Simulation summary

With DFT-r2SCAN, we obtain for a (112) slab of Pd$_{5}$GaAs (P4/mmm) an E$_{vac}$ − E$_{F}$ of 4.80 eV.